Simulation summary

r2SCAN+SOC gives Nb3MoAl4 (I4mm, No. 107) an atomic volume of 16.8 Å³/atom.
DD-RSH-CAM gives Cs2S (Pnma) a computed widest gap in the density of states around E_F of 4.121 eV and a computed energy separation between the highest filled and lowest empty states of 4.121 eV.
r2SCAN meta-GGA predicts that YScTa2Ir4Sb4 (Pm, No. 6) has a conduction-band effective mass of 0.64 mₑ.
HSE06 hybrid DFT predicts that Ca substituting for V in D022 VAl3 (I4/mmm) (1 in 9) has a density of states within about 0.4 eV of the Fermi energy of 0.180 states/eV per atom.
HSE06 hybrid DFT predicts that RbHS (11-20) (R3m, No. 160) (7.7 Å film) has a CBM depth below vacuum of 1.42 eV.
HSE06 hybrid DFT gives a neutral P antisite on the Pt site (next to 3 Sb) in La2Pt2SbP (P3m1, No. 156) (24-atom cell, from the pure elements) (remark: doubtful: it includes the strain energy of another functional's geometry) a formation enthalpy of 2.21 eV.
r2SCAN meta-GGA gives PtSeTe (001) (P21/m, No. 11) (13.6 Å film) (remark: doubtful) a density of states within about 0.2 eV of the Fermi energy of 0.347 states/eV per atom.
HSE06 hybrid DFT predicts that RbAgO2 (100) (C2/c, No. 15) (13.1 Å film) has an average nearest-neighbour interatomic distance of 2.162 Å, a separation of the film's two opposite outermost atomic planes of 11.34 Å and a shortest nearest-neighbor distance of 1.971 Å.
r2SCAN+rVV10 predicts that NiSi2P3 (100) (Imm2, No. 44) (5.2 Å film) (remark: doubtful: it includes the strain energy of another functional's geometry) has a specific surface energy of 1.19 J/m².
rMS-RPBEl predicts that P substituting for S in HgCdSTe (R3m) (1 in 7) has a substitution energy E_sub of 1.04 eV.
HSE06 hybrid DFT predicts that a substitutional Ir impurity at the Ge site in GeAs2Te4 (R-3m, No. 166) (1 in 4) has a computed widest gap in the density of states around E_F of 0.496 eV and a computed energy separation between the highest filled and lowest empty states of 0.000 eV.
DFT (PBEsol) predicts that In2Al (001) (C2/c, No. 15) (6.7 Å film) has a density of states within about 0.2 eV of the Fermi energy of 0.459 states/eV per atom.